Crystal  Case  Functional  Result
second intermediate minimum on the reaction profile for Si–N scission by HF2⁻ in the water-solvated silicon nitride model cluster Si(NH2)3-NH2  3 further explicit waters, etchant at 1 mol/L, associative path; at this point: adduct  ωB97M-V/SMD//B3LYP-D4  Si–N(leaving group) Wiberg bond index 0.41; IAO charge on the central Si atom 1.77 e; IAO atomic charge on the departing N atom -0.78 e; Wiberg bond index (WBI) for the new Si-F bond 0.48
second transition state in the aqueous cleavage of the Si-N bond of Si(NH2)2(OH)-NHSiH3 (a cluster model of silicon nitride) by water (helped by H2PO4⁻)  3 further explicit waters, etchant at 1 mol/L, associative path; at this point: 2 H transfers  ωB97M-V/SMD//B3LYP-D4  Si–N(leaving group) Wiberg bond index 0.78; IAO charge on the central Si atom 1.78 e; IAO atomic charge on the departing N atom -1.18 e
the first transition state in the aqueous cleavage of the Si-N bond of Si(OH)3-NHBH2 (a cluster model of SiBN) by HF  3 further explicit waters, etchant at 1 mol/L, associative path; at this point: Si-F forms and H transfer  ωB97M-V/SMD//B3LYP-D4  Si–N(leaving group) Wiberg bond index 0.67; IAO charge on the central Si atom 1.89 e; IAO atomic charge on the departing N atom -0.95 e; Wiberg index of the developing Si···F bond 0.21
fifth transition state in the aqueous cleavage of the Si-N bond of Si(NH2)2F-NHSiH3 (a cluster model of silicon nitride) by water  4 further explicit waters, in pure water, associative path; at this point: H transfer  ωB97M-V/SMD//B3LYP-D4  Si–N(leaving group) Wiberg bond index 0.41; IAO charge on the central Si atom 1.82 e; IAO atomic charge on the departing N atom -0.93 e